| formula | space group | case | functional | remark | result | measured |
|---|---|---|---|---|---|---|
| Ni3Cu4Zn | C2/m | (001) surface | r2SCAN | - | surface energy 1.86 J/m^2 | - |
| orthorhombic Sc2Ba2O5 | Pbam | - | r2SCAN | - | calculated smallest direct band-gap energy Eg,dir 3.28 eV | - |
| monoclinic Ir8As23Se | Pm | - | r2SCAN | - | total magnetic moment per atom 0.00 Bohr magnetons per atom | - |
| MnFe6Co5 | Cmmm | interstitial O | r2SCAN | - | O binding energy (one added atom) 0.82 eV; volume change on inserting one O atom 9.5 Å3; difference in total cell magnetic moment (with minus without one interstitial O atom) 0.86 Bohr magnetons | - |
| orthorhombic SnRhCuS4(011) surface | Imma | - | r2SCAN | may be polar | surface energy 0.58 J/m^2 | - |
| double perovskite TiMgLa2O6 | - | neutral oxygen monovacancy (V_{O}), under oxygen-rich conditions | r2SCANh | - | defect formation enthalpy ΔHf 6.58 eV | - |
| monoclinic Bi2SrO4 | C2/m | bismuth-site germanium (Ge_{Bi}) | r2SCAN+rVV10, against HSE06's band edges | - | donor transition level below the conduction band minimum 1.44 eV; acceptor level above the VBM 2.29 eV; deepest defect level measured from the nearest band edge 1.44 eV; defect-related photoluminescence (PL) peak energy 0.98 eV; defect capture barrier Eb (classical) 0.22 eV | - |
| SrPt2As2 | P21/c | - | r2SCAN | - | volume per atom 20.0 Å³/atom | - |
| VFe4 | Fmmm | (101) surface | r2SCAN | - | surface energy 2.55 J/m^2 | - |
| monoclinic In2Mg3Cl8 | C2/m | - | evGW0 | - | calculated Eg 6.16 eV | - |
| rhombohedral In3Te2 | R-3m | boron at an interstitial site (B_{i}) | r2SCAN+rVV10 | - | B binding energy (one added atom) -2.49 eV; volume change on inserting one B atom 12.5 Å3; difference in total cell magnetic moment (with minus without one interstitial B atom) 0.00 Bohr magnetons | - |
| sulvanite-type TaCu3S4 | - | - | HSE06 | - | calculated smallest direct band-gap energy Eg,dir 3.43 eV; calculated band gap with SOC 2.87 eV | band gap 2.75 eV (sulvanite) |